Within GFN1-xTB (tight binding), B₄N₃P [#8] is found to have a volume of 7.4 Å³/atom.
Sr2HfZrO6 [P21/c] was studied in r2SCAN, where its volume equals 13.7 Å³/atom.